DFT results

According to ωB97M-V/SMD//B3LYP-D4 with no outer waters, the aqueous conversion of [Zn(C6H4N3)(H2O)5]⁺ (octahedral, singlet, ligand bound by 1 ring N) to [Zn(C6H5N3)(OH)(H2O)3]⁺ (trigonal bipyramidal, singlet, ligand bound by 1 ring N, protonated at ring N) (balanced by liquid water; ligand, in any protonation state: benzotriazole) (remark: not checked against measurements) has a standard free energy change ΔG° at 25 °C of 13.2 kJ/mol. At the r2SCAN-D4/SMD//B3LYP-D4 with no outer waters level, the aqueous conversion of [In(C6H6O7)(H2O)4]⁺ (pentagonal bipyramidal, singlet, ligand bound by 1 alcohol OH and 2 carboxyl O, protonated at carboxyl O and coordinated alcohol O) to [In(C6H6O7)(H2O)3]⁺ (octahedral, singlet, ligand bound by 1 alcohol OH and 2 carboxyl O, protonated at carboxyl O and coordinated alcohol O) (balanced by liquid water; ligand, in any protonation state: citrate) (remark: not checked against measurements) shows a standard free energy change ΔG° at 25 °C of -5.9 kJ/mol. According to PBE0-D3(BJ)/SMD//B3LYP-D4 with no outer waters, the aqueous conversion of [In(H3SiO4)2(H2O)4]⁺ (octahedral, singlet, ligand bound by 2 O, protonated at O ×6) to [In(H3SiO4)2(H2O)5]⁺ (pentagonal bipyramidal, singlet, ligand bound by 2 O, protonated at O ×6) (balanced by liquid water; ligand, in any protonation state: silicate) (remark: not checked against measurements) has a standard free energy change ΔG° at 25 °C of 27.5 kJ/mol. According to LC-ωPBE-D3(BJ)/SMD//B3LYP-D4 with no outer waters, the aqueous conversion of [Co(C6H6O7)(H2O)3] (octahedral, quartet, ligand bound by 1 alcohol OH and 2 carboxyl O, protonated at carboxyl O and coordinated alcohol O) to [Co(C6H6O7)(H2O)5] (octahedral, quartet, ligand bound by 1 carboxyl O, protonated at alcohol O and carboxyl O) (balanced by liquid water; ligand, in any protonation state: citrate) (remark: not checked against measurements) has a standard free energy change ΔG° at 25 °C of 26.5 kJ/mol. At the ωB97M-V/SMD//B3LYP-D4 with no outer waters level, the aqueous conversion of [Cu(N2H4)(H2O)2]⁺ (T-shaped, singlet, ligand bound by 1 amine N) to [Cu(N2H4)(H2O)]⁺ (linear, singlet, ligand bound by 1 amine N) (balanced by liquid water; ligand, in any protonation state: hydrazine) (remark: not checked against measurements) shows a standard free energy change ΔG° at 25 °C of -6.9 kJ/mol. According to PBE0-D3(BJ)/SMD//B3LYP-D4 with no outer waters, the aqueous conversion of [Cu(C3H6NO3)(H2O)4]⁺ (octahedral, doublet, ligand bound by 1 amine N and 1 carboxyl O, protonated at alcohol O) to [Cu(C3H6NO3)(H2O)2]⁺ (square pyramidal, doublet, ligand bound by 1 alcohol OH, 1 amine N and 1 carboxyl O, protonated at coordinated alcohol O) (balanced by liquid water; ligand, in any protonation state: L-serinate) (remark: not checked against measurements) has a standard free energy change ΔG° at 25 °C of 2.1 kJ/mol. At the ωB97M-V/SMD//B3LYP-D4 with no outer waters level, the aqueous conversion of [MoO2(C6H5O)(OH)(H2O)2] (distorted octahedral, singlet, ligand bound by 1 phenolic O) to [MoO2(C6H5O)(OH)] (tetrahedral, singlet, ligand bound by 1 phenolic O) (balanced by liquid water; ligand, in any protonation state: phenolate) (remark: not checked against measurements) shows a standard free energy change ΔG° at 25 °C of -5.8 kJ/mol. At the PBE0-D3(BJ)/SMD//B3LYP-D4 with no outer waters level, the aqueous conversion of [Y(C2H5O7P2)(OH)(H2O)6]⁻ (dodecahedral, singlet, ligand bound by 1 phosphoryl O, protonated at alcohol O and phosphoryl O) to [Y(C2H5O7P2)(OH)(H2O)5]⁻ (square antiprismatic, singlet, ligand bound by 2 phosphoryl O, protonated at alcohol O and phosphoryl O) (balanced by liquid water; ligand, in any protonation state: 1-hydroxyethane-1,1-diphosphonate) (remark: not checked against measurements) shows a standard free energy change ΔG° at 25 °C of -8.7 kJ/mol. At the PBE0-D3(BJ)/SMD//B3LYP-D4 with no outer waters level, the aqueous conversion of [Ru(C2H5O7P2)(OH)(H2O)3]⁻ (octahedral, doublet, ligand bound by 2 phosphoryl O, protonated at alcohol O and phosphoryl O) to [Ru(C2H6O7P2)(OH)2(H2O)2]⁻ (octahedral, doublet, ligand bound by 2 phosphoryl O, protonated at alcohol O and phosphoryl O ×2) (balanced by liquid water; ligand, in any protonation state: 1-hydroxyethane-1,1-diphosphonate) (remark: not checked against measurements) shows a standard free energy change ΔG° at 25 °C of -1.1 kJ/mol. At the PBE0-D3(BJ)/SMD//B3LYP-D4 with no outer waters level, the aqueous conversion of [In(C5H7O2)(OH)(H2O)3]⁺ (octahedral, singlet, ligand bound by 2 carbonyl O) to [In(C5H7O2)(OH)(H2O)2]⁺ (trigonal bipyramidal, singlet, ligand bound by 2 carbonyl O) (balanced by liquid water; ligand, in any protonation state: acetylacetonate) (remark: not checked against measurements) shows a standard free energy change ΔG° at 25 °C of 12.8 kJ/mol. At the r2SCAN-D4/SMD//B3LYP-D4 with no outer waters level, the aqueous conversion of [Fe(C2H3O2)(H2O)5]⁺ (octahedral, quintet, ligand bound by 1 carboxyl O) to [Fe(C2H3O2)(H2O)4]⁺ (octahedral, quintet, ligand bound by 2 carboxyl O) (balanced by liquid water; ligand, in any protonation state: acetate) (remark: not checked against measurements) shows a standard free energy change ΔG° at 25 °C of 2.2 kJ/mol. According to PBE0-D3(BJ)/SMD//B3LYP-D4 with no outer waters, the aqueous conversion of [Ta(H2PO2)(OH)4(H2O)] (octahedral, singlet, ligand bound by 1 O) to [TaO(H2PO2)(OH)2(H2O)] (square pyramidal, singlet, ligand bound by 1 O) (balanced by liquid water; ligand, in any protonation state: hypophosphite) (remark: not checked against measurements) has a standard free energy change ΔG° at 25 °C of 19.9 kJ/mol. At the ωB97M-V/SMD//B3LYP-D4 with no outer waters level, the conversion of singlet distorted octahedral [NbO(OH)3(H2O)2] to singlet trigonal bipyramidal [NbO(OH)3(H2O)] in aqueous solution (any H2O consumed or released counted as liquid water) (remark: not checked against measurements) shows a standard free energy change ΔG° at 25 °C of -0.7 kJ/mol. According to ωB97M-V/SMD//B3LYP-D4 with 12 explicit outer waters and a learned potential's vibrations, the aqueous conversion of [Ca(OH)(H2O)6]⁺ (capped trigonal prismatic, singlet) to [Ca(OH)(H2O)5]⁺ (octahedral, singlet) (balanced by liquid water) (remark: not checked against measurements; unsure by about 10 kJ/mol) has a standard free energy change ΔG° at 25 °C of 8.0 kJ/mol. According to PBE0-D3(BJ)/SMD//B3LYP-D4 with no outer waters, the aqueous conversion of [Ga(C3H2O4)2(H2O)2]⁻ (octahedral, singlet, ligand bound by 4 carboxyl O) to [Ga(C3H2O4)(C3H3O4)(OH)(H2O)2]⁻ (octahedral, singlet, ligand bound by 3 carboxyl O, protonated at carboxyl O) (balanced by liquid water; ligand, in any protonation state: malonate) (remark: not checked against measurements) has a standard free energy change ΔG° at 25 °C of 29.5 kJ/mol. According to ωB97M-V/SMD//B3LYP-D4 with no outer waters, the aqueous conversion of [Co(C2H4O7P2)(H2O)3]⁻ (octahedral, quintet, ligand bound by 1 alcohol O and 2 phosphoryl O, protonated at phosphoryl O) to [Co(C2H4O7P2)(H2O)4]⁻ (octahedral, singlet, ligand bound by 2 phosphoryl O, protonated at alcohol O) (balanced by liquid water; ligand, in any protonation state: 1-hydroxyethane-1,1-diphosphonate) (remark: not checked against measurements; a ligand is largely a radical, so the oxidation state is only formal) has a standard free energy change ΔG° at 25 °C of 39.5 kJ/mol.